LDA (VWN) gives anti-NiAs-type niobium nitride a DOS within ~0.2 eV of EF of 0.201 states/eV per atom and a Fermi velocity averaged over the Fermi surface of 4.781 10⁵ m/s.
vdW-DF-cx predicts that the (0 1 0) facet of HfTiCrN₃ in Imm2 (4.3-Å-thick slab) has a DOS within ~0.2 eV of EF of 0.406 states/eV per atom, a spin polarization around the Fermi energy of -7.53 % and a max. atomic spin moment ms of 2.875 μ_B.
DFT-PBEsol gives Zr₂Hf₂CN₃ in R3m a DOS within ~0.2 eV of EF of 0.286 states/eV per atom.
DFT-PBEsol predicts that a (0001) slab of titanium (~12 Å thick, outermost Ti replaced by Ta) has a DOS within ~0.2 eV of EF of 1.629 states/eV per atom.